First-principles data

Formula, Symmetry, Method, Result
Fe2Ni6N, Fm-3m, DFT-PBEsol, ρ_calc 8.54 g/cc; density of states at the Fermi energy 1.66 per eV per atom
Mn3NiN, P4/mmm, DFT-r2SCAN, ρ_calc 6.64 g/cc; formation energy with respect to competing phases 159 meV per atom; cohesive energy 4.08 eV atom⁻¹; density of states at the Fermi energy 0.50 per eV per atom
Mg4SiTe2, P3m1, r2SCAN+rVV10, ρ_calc 3.18 g/cc; formation energy with respect to competing phases 60 meV per atom; cohesive energy 3.05 eV atom⁻¹
HfTa2W2C5, P63/mmc, DFT-r2SCAN, ρ_calc 14.48 g/cc; formation energy with respect to competing phases 140 meV per atom; cohesive energy 8.07 eV atom⁻¹; density of states at the Fermi energy 0.26 per eV per atom